missing oxygen atom in an amorphous InGaZnO₄ network quenched at 270 K/ps, mean over O sites bonded to 1 Ga + 2 Zn / r²SCAN (remark: a learned potential made the glass; not checked against measurements) / relative energy with respect to the average oxygen site, charge +2 0.01 eV
amorphous 2:3:1 indium-gallium-zinc oxide, H atom (neighbours Zn at 1.56 Å (which has 3 O); nearest O at 2.58 and 2.66 Å) at interstitial H (charge -1; as H on metal; nearest metals Zn at 1.6 Å, Ga at 2.6 Å, Ga at 2.7 Å, Ga at 3.1 Å and Ga at 3.1 Å) / r²SCAN (remark: such values missed their lab check, which had only other elements; a learned potential made the glass; usually not the lowest form at this charge) / C_Q (e²qQ/h) of ²H 0.062 MHz / electric-field-gradient (EFG) asymmetry η 0.11
self-trapped holes (a peroxide at charge +2) in amorphous In-Ga-Zn oxide (In:Ga:Zn = 1:1:4), on atoms within a few Å of an O site at the top of the valence band, originally bonded to Zn at 1.93 Å, Zn at 1.98 Å, Zn at 2.00 Å, Zn at 2.04 Å, Fermi level at the conduction band minimum, against the perfect film / r²SCAN (remark: a learned potential made the glass; not checked against measurements, and a related check on crystals missed; a single hole may be bound too weakly; one site in one model; a lower form of another sort isn't counted; the holes would rather be in the valence band) / energy required to form the defect in charge state +1 1.67 eV
fluorite-type PtAl2 in Fm-3m / GGA-PBEsol (remark: not checked against measurements) / product of bulk resistivity and electron mean free path, ρ₀λ, for constant mean free path 8.15 ×10⁻¹⁶ Ω m²
the intermediate in the aqueous oxidation of the Ge-Ge bond of Ge(GeH3)(OH)2-GeH3 (a cluster model of germanium) by peracetic acid, 3 further explicit waters, etchant at 1 mol/L, multistep oxidation; at this point: adduct / ωB97M-V/SMD//B3LYP-D4 / WBI of the Ge–Ge bond to the leaving group 0.93 / IAO partial charge of the central Ge 0.90 e / IAO atomic charge on the departing Ge atom 0.25 e
oxygen vacancy with 2 adjacent Hf replaced by 2 La near the interface between amorphous HfO₂ and amorphous In₂O₃, 0.0 Å into the amorphous HfO2 from interface 1 / HSE (remark: one site in one model; a lower structure may be missing; the defect moves or rebonds away from this site; a hybrid's energy for a metal is a doubtful reference; not checked against measurements) / passivation reaction energy (negative if exothermic) exchanging atoms with double hcp La and hcp Hf (Fermi level at mid-gap of amorphous In2O3) 3.62 eV
Al(C2H5)3 adsorbed on Al-terminated θ-CuAl2(001) precovered with 6.2 C2H5 per nm², 1.46 nm² cell / r2SCAN+rVV10//rev-vdW-DF2 (remark: the same calculation in rev-vdW-DF2 missed its lab check on clean surfaces; the surface itself rearranges) / surface binding energy of the adsorbate, Eb (negative if bound) -0.65 eV
bare Cu(111) surface, reaction Ta(NMe2)5 → C10H29N5Ta* + H* (by C-H scission; Ta(NMe2)5 = pentakis(dimethylamido)tantalum) at a full inhibitor layer of acetylacetone (enol) (bound by Hacac → C5H7O2* + ½ H2; 2.7 per nm²), 1.48 nm² cell, gas at 10 Pa / transition-state theory on r2SCAN+rVV10 (remark: not checked against measurements; a product has no bond to the surface, and might desorb; an unconfirmed saddle; the inhibitors move aside, over an unknown barrier; with estimated vibrations) / log10 of the rate constant of the reverse reaction in s⁻¹ at 250 °C 6.4
hydrogenated amorphous carbon (a-C:H) with 36% H (modelled as C96H54), one NH3 molecule, at one cell's bottleneck, in a ring of 17 C atoms, centred 1.54 Å from the nearest atom of the undisturbed glass, closest contact H to H 1.67 Å / rev-vdW-DF2 on r2SCAN+rVV10 geometries (remark: not checked against measurements; the glass is a bond-switching model; for the intact gas, which may also react with the glass) / permeation activation energy EP (maximum along the most favorable pathway through the glass, measured from the free gas) 1.87 eV / migration barrier from the lowest-energy site to the highest saddle point on the most favorable path through the glass 2.14 eV
solid In2(C10H22N2O2)(Me)4 (C10H22N2O2 has SMILES CC(C)(C)N([O-])CCN([O-])C(C)(C)C), molecular crystal, space group C2/c, 2 formula units per primitive cell, hypothetical packing copied from the Ga analogue / rev-vdW-DF2 (remark: the real compound may be bridged, and far less volatile) / calculated density 1.662 g cm⁻³ / unique-axis length 7.739 Å
(0001)-oriented wurtzite GaN between short-circuited (110)-oriented NiAl electrodes, 8 cation planes thick, CsCl-type NiAl strained to fit the film, abrupt single-domain model / PBEsol on r2SCAN+rVV10 geometries (remark: the same calculation in HSE06 missed its lab check; a band edge is near the Fermi level in r2SCAN+rVV10, so carriers may spill into the film; in GaN, electron barriers came out too high and hole barriers too low) / Φn (P pointing away from the interface) 0.11 eV / electron barrier height for polarization directed toward the interface 0.87 eV / hole Schottky barrier height with polarization pointing away from the interface 1.79 eV / p-type SBH (polarization into the interface) 1.03 eV
amorphous 1:1:2 indium-gallium-zinc oxide, In atom (bonded to 6 O; 3.52 Å from the defect) at an O vacancy holding one H (charge -1; as H on metal; the missing O was bonded to 2 Ga and 1 Zn; nearest metals Ga at 1.6 Å, Zn at 2.0 Å, In at 3.0 Å, Zn at 3.2 Å and Zn at 3.4 Å) / LAK on r2SCAN geometries (remark: such values missed their lab check, which had only other elements; a learned potential made the glass; it may ionize in a larger cell; metals trap two of the electrons, and in HSE06 such forms are almost never as stable as charge +1; includes a lasting rearrangement of the glass) / ¹¹⁵In C_Q 190 MHz